rock-salt TiN [Fm-3m] / LDA / C44 177.3 GPa / Poisson's ratio from the Hill-averaged bulk and shear moduli 0.228 / isotropic aggregate VP 10.33 km s⁻¹ / S-wave velocity of the polycrystalline material 6.129 km s⁻¹ / Debye temperature (elastic) 967.7 K; vs experiment: C44 163 GPa (cubic), Poisson's ratio 0.19 (polycrystal, 298 K), longitudinal speed of sound 9.4 km/s (Brillouin scattering), transverse speed of sound 5.72 km/s (Brillouin scattering), Debye temperature 636 K (B1, calorimetric, computed per mole of metal atoms only, low-temperature specific heat)